First-principles data

| Formula | Functional | net dipole moment [D] |
|---|---|---|
| gaseous Al(SiHCl2)(CH3)Cl | ωB97X-D3(BJ) | 1.42 |